Computed values

Within HSE, CdSnSCl2 (Cmcm) is found to have an effective mass of electrons of 0.43 m_0.
Experiment gives CoSi (P213) a work function of 4.87 eV (polycrystal). CoSi(100) (Pnma) (10.6 Å film) was studied in r²SCAN, where its E_vac − E_F equals 4.97 eV.
A thin (11-20)-oriented layer of HfN (about 8 Å thick, with Mo for the outermost Hf) was studied in HSE12, where its calculated energy band gap equals 0.00 eV.
The (100) surface of K2NaScF6 (I4/m) (8.9 Å film) was studied in r²SCAN, where its surface energy equals 0.69 J/m2.
Within HSE, V2MoCr(110) (Fm-3m) (12.6 Å film) (remark: doubtful: it includes the strain energy of another functional's geometry) is found to have a surface energy of 3.09 J/m2.
BaYBi (I4/mmm) was studied in HSE, where its electronic DOS in a window of about ±0.2 eV centered on the Fermi energy equals 1.006 states/eV per atom.
Mn_Co in Co2FeAl (Fm-3m) (1 in 16) was studied in GGA-PBEsol, where its substitution energy equals 0.69 eV.
Within GAM, the (010) surface of K2PdF3Br (Amm2) (9.9 Å film) is found to have an electron affinity (EA) of 3.99 eV.
Hf2PSeS (P1) was studied in r2SCAN+D3(BJ), where its formation energy equals -1.60 eV/atom.
Rb2WClI4Br (I4mm) was studied in mBEEF, where its mean atomic volume equals 39.8 Å3/atom.
Neutral V_Ge (site 3 of 9) in ordered Ge0.5625Si0.4375 (Cm) (48-atom cell, Si-rich) was studied in HSE (remark: doubtful: it includes the strain energy of another functional's geometry), where its E_f equals 3.77 eV.
Bi_Sb (next to 3 Hf and 2 Mo) in HfMoSb4 (Cm) (1 in 32) was studied in r2SCAN+SOC (remark: doubtful: it includes the strain energy of another functional's geometry), where its substitution energy equals 0.64 eV.
Within HSE, ZrSbSe(100) (Immm) (5.6 Å film) is found to have an E_vac − E_F of 3.42 eV.
Within r²SCAN, a thin (100)-oriented layer of Co2PtNi3Al6 (about 12 Å thick ({102} on the underlying tetragonal axes), with Cu for the outermost Co) is found to have a net magnetization of 0.08 Bohr magnetons per atom.
SrSiO3 (Pna21) was studied in HSE, where its calculated energy band gap equals 6.04 eV.
Within r2SCAN+rVV10, MnSbTe (P3m1) is found to have an electronic DOS in a window of about ±0.2 eV centered on the Fermi energy of 0.449 states/eV per atom, an average v_F of 6.957 10⁵ m/s, a near-E_F spin polarization of -4.52 %, a shear modulus (VRH average) of 6.78 GPa, a modulus of elasticity (Hill average) of 19.02 GPa and a second-order elastic constant C11 of 55.80 GPa.
Cu3Ga3Se2Te4 (C2) was studied in revPBE0, where its calculated largest spacing between adjacent energy levels near the Fermi level equals 1.940 eV and its calculated occupied-unoccupied gap equals 1.940 eV.
Within r²SCAN, Ga substituting for Cd (next to 1 S, 2 Se and 1 Te) in Cd5SSeTe3 (P1) (1 in 15) is found to have a substitution energy of 1.20 eV.
Experiment gives SnSe (Fm-3m) a = 6.02 Å (cF8). Within r²SCAN, rock salt SnSe (Fm-3m) is found to have a length of lattice vector a of 6.022 Å.
Within HSE, CaPt4Ge2(001) (P42/mnm) (7.9 Å film) is found to have a calculated energy band gap of 0.00 eV.
fcc Ir (Fm-3m) was studied in r²SCAN, where its electronic DOS in a window of about ±0.4 eV centered on the Fermi energy equals 0.882 states/eV per atom.
Sr8RuIrO12 (R-3) was studied in GGA-PBEsol, where its formation energy equals -2.40 eV/atom.
FePt2Ni6(001) (C2/m) (7.2 Å film) was studied in r²SCAN, where its net magnetization equals 0.96 Bohr magnetons per atom.
Neutral V_Ba (next to 3 S and 3 Se) in ordered BaS0.25Se0.75 (R-3m) (32-atom cell) was studied in GGA-PBEsol (remark: doubtful: the moment doesn't fit the electron count, so bands are partly filled on this k-mesh), where its total magnetic moment per cell equals 1.532 Bohr magnetons and its maximum local spin moment equals 0.216 Bohr magnetons.